Calculated properties

Calculations on Hg on Al sites at the Σ9 (221)[1-10] STGB in fcc Al (coverage of 1 Hg per 0.48 nm² of grain boundary, loaded in tension perpendicular to the boundary at 0 K without Poisson contraction, 80-site bicrystal supercell with a smallest lateral dimension of 5.6 Å and boundaries separated by 14 Å, strain referenced to the pristine bicrystal's length) with r²SCAN (remark: not fully relaxed) yield a largest void radius at 27% strain (measured to the nearest nucleus) of 3.8 Å and a maximum lateral displacement between neighbouring atoms at 27% strain of 4.5 Å.